| crystal | symmetry | theory | remark | magnetic moment [μ_B/atom] | expt. |
|---|---|---|---|---|---|
| RuAlSi2P5 | P1 | DFT-r2SCAN | - | 0.00 | - |
| Ta3Co3GaSiAs | P212121 | DFT-r2SCAN | - | 0.00 | - |
| Mg2CdAs2 | P63mc | DFT-r2SCAN | - | 0.00 | - |
| MgSc4ZrN6 | C2/m | DFT-r2SCAN | - | 0.00 | - |
| Ir8Ge7B | Pm | DFT-r2SCAN | - | 0.00 | - |
| Be4ThN4 | P42/mmc | DFT-r2SCAN | - | 0.00 | - |
| YZnWO5 | Pbam | DFT-r2SCAN | - | 0.00 | - |
| Sr4IrO6 | R-3c | DFT-r2SCAN | the magnetic order is undecided | 0.09 | - |
| MgCdBe2S4 | Pc | DFT-r2SCAN | - | 0.00 | - |
| Ce3Co11B4 | P6/mmm | DFT-r2SCAN | the magnetic order is undecided | 0.41 | saturation moment per atom = 0.271 μB (20 K, neutron diffraction) |
| Pt2SnSi | P21/m | DFT-PBEsol | - | 0.00 | - |
| Mn3Ir5 | Cmmm | DFT-r2SCAN | - | 0.26 | - |
| TlZn3RhSe5 | P3m1 | DFT-HSE06 | - | 0.00 | - |
| Ga2AsTe | P-3m1 | r2SCAN+rVV10 | - | 0.00 | - |
| BaVO3Br | Pnma | DFT-r2SCAN | - | 0.00 | - |
| CoRuAu4Al3 | Cmcm | DFT-r2SCAN | - | 0.00 | - |
| Pt4Pb | P4/m | DFT-PBEsol | - | 0.00 | - |
| LiBa4Ta3N8 | P21/c | DFT-r2SCAN | - | 0.00 | - |
| Ti6Ta2Co17Al7 | Fm-3m | DFT-r2SCAN | - | 0.38 | - |
| RuSb2O6 | P42/mnm | DFT-r2SCAN | the magnetic order is undecided | 0.02 | - |
| Mg3Be8Al6Ge2N16 | P-3m1 | DFT-r2SCAN | - | 0.00 | - |
| ferroelectric LiNbO3 | - | DFT-r2SCAN | - | 0.00 | - |
| Cs3Sc2AlF12 | P-1 | DFT-r2SCAN | - | 0.00 | - |
| Rb2LiScH6 | Fm-3m | DFT-r2SCAN | - | 0.00 | - |
| Fe2OsAl2 | I4/mmm | DFT-r2SCAN | - | 0.00 | - |
| BaO | P-6m2 | DFT-r2SCAN | - | 0.00 | - |
| Mg11As4Se5 | R-3m | DFT-r2SCAN | - | 0.00 | - |
| HfNbSi2N5 | R3m | DFT-r2SCAN | - | 0.00 | - |
| Si3C2S2 | P-4m2 | r2SCAN+rVV10 | - | 0.00 | - |
| Na2Mg2NiGa4Al18Ti2O41 | C2/m | DFT-r2SCAN | - | 0.00 | - |
| SrPdCu | Imma | r2SCAN+rVV10 | - | 0.00 | - |
| Ba3GeO | Cmcm | DFT-PBEsol | - | 0.00 | - |